{"compound": "In3GaSe4", "system": "sheet, +2.4% uniaxial strain in its plane, at right angles to a shortest lattice vector", "method": "HSE06@PBE", "remark": "doubtful", "electron affinity [eV]": 4.42}
{"compound": "WMoS2Te2", "system": "nanosheet", "method": "vdW-DF-cx", "electron affinity [eV]": 3.92}
{"compound": "GeBi2SeTe3", "system": "sheet", "method": "PBE0@PBE", "remark": "doubtful", "electron affinity [eV]": 4.69}
{"compound": "tungsten ditelluride", "system": "nanosheet", "method": "DFT (PBE)", "electron affinity [eV]": 3.61}
{"compound": "BiSbSe2Te", "system": "nanosheet", "method": "r2SCAN meta-GGA", "electron affinity [eV]": 4.72}
{"compound": "aluminum chloride", "system": "nanosheet, in-plane ε_xx = ε_yy = +2%", "method": "r2SCAN meta-GGA", "electron affinity [eV]": 2.04}
{"compound": "SnPtSe4", "system": "nanosheet, in-plane ε_xx = ε_yy = -1%", "method": "DFT (PBEsol)", "electron affinity [eV]": 4.62}
{"compound": "InGaS2", "system": "nanosheet", "method": "HSEsol", "electron affinity [eV]": 4.21}